1. diamond (C), substitutional vanadium, charge state -1, 2 unpaired electrons: r2SCAN + T-matrix (remark: not checked against measurements; leaves out scattering by the defect's spin or reorientation) lowest resonant phonon-scattering frequency (sharp or broad, from the scattering phase shifts) 7.1 THz
2. ZnInGaO4 (R3m), Al on Ga's site, ordered model, neutral: r2SCAN + T-matrix (remark: not checked against measurements; the real, disordered material conducts heat much less well) lowest resonant phonon-scattering frequency (sharp or broad, from the scattering phase shifts) 4.9 THz
3. 4H-SiC, point defect Nᵢ, 4H polytype, charge state -1: HSE06 (partly with r2SCAN force constants) + T-matrix (remark: not checked against measurements; the defect's scattering is probably a little low; a charged defect's resonance can depend on the cell's size; from a small supercell, whose images affect the defect strongly) lowest resonant phonon-scattering frequency (sharp or broad, from the scattering phase shifts) 4.1 THz
4. wurtzite InN (P6₃mc), point defect Mg(In), defect charge of -1: PBEsol (partly with r2SCAN force constants) + T-matrix (remark: not checked against measurements; the defect's scattering is probably a little low; a charged defect's resonance can depend on the cell's size; the host's gap nearly or wholly closes in this functional) lowest resonant phonon-scattering frequency (sharp or broad, from the scattering phase shifts) 4.8 THz
5. wurtzite AlN (P6₃mc), point defect Ptᵢ, electrically neutral: PBEsol (partly with r2SCAN force constants) + T-matrix (remark: not checked against measurements) lowest resonant phonon-scattering frequency (sharp or broad, from the scattering phase shifts) 1.6 THz
6. beta-Si₃N₄ (P6₃/m), point defect Znᵢ, defect charge of +2: HSE06 (partly with r2SCAN force constants) + T-matrix (remark: not checked against measurements; the defect's scattering is probably a little low; a charged defect's resonance can depend on the cell's size; this method makes the pure crystal's conductivity far too high; rough, as an atom is too loosely held to be harmonic) lowest resonant phonon-scattering frequency (sharp or broad, from the scattering phase shifts) 1.2 THz
7. rutile SnO₂, point defect Au(Sn), defect charge of +1: r2SCAN + T-matrix (remark: not checked against measurements; the defect's scattering is probably a little low; a charged defect's resonance can depend on the cell's size) lowest resonant phonon-scattering frequency (sharp or broad, from the scattering phase shifts) 4.1 THz
8. AlSb (F-43m), interstitial Fe, charge +1, 3 unpaired electrons: PBEsol (partly with r2SCAN force constants) + T-matrix (remark: not checked against measurements; the defect's scattering is probably a little low; a charged defect's resonance can depend on the cell's size; leaves out scattering by the defect's spin or reorientation; sensitive to a small gap between the defect's levels) lowest resonant phonon-scattering frequency (sharp or broad, from the scattering phase shifts) 2.5 THz
9. zinc blende AlP, point defect Mo(Al), charge state +1, 2 unpaired electrons: PBEsol (partly with r2SCAN force constants) + T-matrix (remark: not checked against measurements; the defect's scattering is probably a little low; a charged defect's resonance can depend on the cell's size; leaves out scattering by the defect's spin or reorientation) lowest resonant phonon-scattering frequency (sharp or broad, from the scattering phase shifts) 2.7 THz
10. zinc blende BN, point defect Na(B), defect charge of -2: PBEsol (partly with r2SCAN force constants) + T-matrix (remark: not checked against measurements; the defect's scattering is probably a little low; a charged defect's resonance can depend on the cell's size) lowest resonant phonon-scattering frequency (sharp or broad, from the scattering phase shifts) 7.6 THz